Simulation summary

Cs2Se2O5 (C2/c), gap: G0W0; the Bethe-Salpeter equation (on r2SCAN's bands, from G0W0's gap); calculated E_opt (lowest bright exciton, QP gap from G0W0): 4.48 eV
O2 Rb1 Y1 (P6_3/mmc, No. 194), gap: G0W0; the Bethe-Salpeter equation (on r2SCAN's bands, from G0W0's gap); calculated E_opt (lowest bright exciton, QP gap from G0W0): 5.69 eV